When a Hf atom (in C4H13HfN2O; bonded to 2 N and O, and to 2 O of the surface) of the adsorbed product of the step O-Hf(NMe2)3* + H2O → O-Hf(NMe2)2(OH)* + HNMe2 (earlier: Hf(NMe2)4 binds at O-H and loses NMe2 as HNMe2) on amorphous HfO2 with 6.7 OH per nm² (coverage 0.84 per nm²) is calculated with PBEsol ΔSCF on r2SCAN+rVV10 geometries (remark: not checked against measurements; one small patch, and a learned potential made the glass; the product may have lower forms; less sure for a transition metal in a compound), the BE(Hf 4f7/2) − BE(Hf 4f7/2, Hf bonded to 4 N in gaseous Hf(NMe2)4) is 0.07 eV.